First-principles data

| Crystal | Space group | System | Method | Theoretical electronic band gap [eV] |
|---|---|---|---|---|
| yttrium beryllium silicide (YBe$_{2}$Si$_{2}$) | C2/m, no. 12 | no spin | DFT-r2SCAN | 0.00 |
| Na$_{2}$Zn(SeO$_{4}$)$_{2}$·2H$_{2}$O | P$\bar{1}$, no. 2 | - | DD-r²SCANH with spin-orbit coupling | 7.83 |
| Li$_{2}$SrGeO$_{4}$ (lithium strontium germanate) | Ama2, no. 40 | - | DFT-HSE06 | 5.73 |
| SbCl5 | P63/mmc | - | rev-vdW-DF2 | 1.27 |
| barium silver titanium selenide (BaAg$_{2}$TiSe$_{4}$) | P2/c, no. 13 | - | DFT-HSE06 | 1.65 |
| Mn$_{2}$Ni$_{3}$RuGa$_{2}$ intermetallic | R3m, no. 160 | - | DFT-r2SCAN | 0.00 |
| AsBr3Cl2 | P6_3/mmc | - | DFT-HSE06 | 1.45 |
| KAuPb intermetallic | P6$_{3}$/mmc, no. 194 | - | DFT-HSE06 | 0.00 |
| manganese cobalt rhodium phosphide (MnCoRhP) | P4/nmm, no. 129 | - | DFT-r2SCAN | 0.00 |
| potassium zinc aluminum arsenide (KZnAlAs$_{2}$) | P3m1, no. 156 | - | DFT-HSE06 | 1.33 |
| barium titanium vanadium fluoride (BaTiVF$_{7}$) | Cc, no. 9 | - | DFT-r2SCAN | 0.59 |
| rubidium aluminum fluoride (RbAl$_{2}$F$_{7}$) | P4/mmm, no. 123 | - | DFT-r2SCAN | 8.30 |